Simulation summary

With PET-OMAD-S (machine-learned potential), we obtain for TiAuZnGa [Pmmm] a bulk modulus of 123 GPa.
Calculations on NiCaC₂ [Amm2, no. 38] with PBEsol yield a bulk modulus of 122 GPa.
With PET-OMat-S (machine-learned potential), we obtain for VHfGe₂ [Imm2, no. 44] a bulk modulus of 114 GPa.
Calculations on InCd₂CuS₄ [I4̄2m, no. 121] with SevenNet-0 (machine-learned potential) yield a bulk modulus of 53 GPa.
With PET-OMAD-S (machine-learned potential), we obtain for B1 CsBr a bulk modulus of 12 GPa. As measured, CsBr (B2 (CsCl-type), Pm-3m) has a bulk modulus of 15.7 GPa.
With PBEsol, we obtain for TaGaO₄ [Cmmm, no. 65] a bulk modulus of 206 GPa.
Calculations on InAu₂Zr [Pmmm, no. 47] with PBEsol yield a bulk modulus of 115 GPa.
With PET-MAD-S 1.6 (machine-learned potential), we obtain for RbZnAs [P4/nmm] a bulk modulus of 21 GPa.
With vdW-DF3-opt1, we obtain for NaAgLiRhH6 [F-43m] a bulk modulus of 60 GPa.
Calculations on AlRh₂Ta [P4/mmm, no. 123] with PBEsol yield a bulk modulus of 237 GPa.
Calculations on ZnSrBaB₂O₆ [Cm, no. 8] with MACE-MPA-0 (machine-learned potential) yield a bulk modulus of 67 GPa.
With PET-OMAD-S (machine-learned potential), we obtain for La₂AsSe [R3̄m, no. 166] a bulk modulus of 74 GPa.